aqueous species AsO2(H3SiO4)2⁻, tetrahedral, singlet, ligand bound by 2 O, protonated at O ×6; ligand, in any protonation state: silicate | B3LYP-D4/C-PCM with no outer waters | shortest bond length from As to the ligand's O: 1.771 Å | longest bond length from As to the ligand's O: 1.781 Å | shortest bond length from As to oxo: 1.640 Å | longest bond length from As to oxo: 1.674 Å